* tetragonal CdSiBi2 (I-42d, No. 122), (110) surface plane: r2SCAN+rVV10 ionization energy 4.40 eV
* hexagonal ErHPo (P-6m2, No. 187), (11-22) surface plane: DFT (r2SCAN) (remark: 4f levels left out) ionization energy 4.55 eV
* GaOF (Pmn21), (010) surface: DFT (r2SCAN) ionization energy 8.08 eV
* Y2Se3 (Fddd), (010) surface: r2SCAN+rVV10 ionization energy 5.47 eV
* orthorhombic SrCaSn (Pnma, No. 62), (100) surface plane: r2SCAN+rVV10 ionization energy 2.44 eV
* tetragonal AgZn2AlTe4 (I-42m, No. 121), (102) surface plane: r2SCAN+rVV10 ionization energy 5.44 eV
* rhombohedral Ba2BiNbO6 (R-3, No. 148), (11-20) surface plane: r2SCAN+rVV10 ionization energy 5.77 eV
* triclinic Cs2Li2GeO4 (P-1, No. 2), (101) surface plane: DFT (r2SCAN) ionization energy 3.80 eV
* orthorhombic BaCaGe (Pnma, No. 62), (101) surface plane: DFT (r2SCAN) ionization energy 2.33 eV
* Ag2HgSnS4 (Pmn21), (010) surface: r2SCAN+rVV10 ionization energy 5.63 eV
* tetragonal YSb(PO4)2 (I-4m2, No. 119), (100) surface plane: DFT (r2SCAN) ionization energy 6.83 eV
* monoclinic Sb2AsS2 (C2/m, No. 12), (20-1) surface plane: r2SCAN+D4 ionization energy 4.51 eV
* rhombohedral RbLaS2 (R-3m, No. 166), (10-14) surface plane: DFT (r2SCAN) ionization energy 4.75 eV
* tetragonal MgBeSi2P4 (I-4, No. 82), (100) surface plane: DFT (r2SCAN) ionization energy 5.02 eV
* orthorhombic Mg2SiSe4 (Pnma, No. 62), (100) surface plane: DFT (r2SCAN) ionization energy 6.31 eV
* rhombohedral Cu2O3 (R-3c, No. 167), (10-14) surface plane: r2SCAN+U ionization energy 6.74 eV
* monoclinic Rb3BP2 (C2/c, No. 15), (11-1) surface plane: DFT (r2SCAN) ionization energy 2.94 eV
* rhombohedral CaVO2 (R-3m, No. 166), (10-14) surface plane: DFT (r2SCAN) ionization energy 1.52 eV
* spinel Lu2MgS4, (100) surface plane: DFT (r2SCAN) ionization energy 6.02 eV
* orthorhombic Ba2ThS4 (Pbam, No. 55), (110) surface plane: r2SCAN+rVV10 ionization energy 3.58 eV
* monoclinic TlV3O8 (P21/m, No. 11), (001) surface plane: DFT (r2SCAN) ionization energy 6.81 eV
* rhombohedral BaGa2Sb2O7 (R32, No. 155), (0001) surface plane: DFT (r2SCAN) ionization energy 4.54 eV
* rhombohedral CeNi(BO3)2 (R-3, No. 148), (10-14) surface plane: r2SCAN+U ionization energy 6.52 eV
* Be(OH)2 (P212121), (101) surface: DFT (r2SCAN) ionization energy 6.73 eV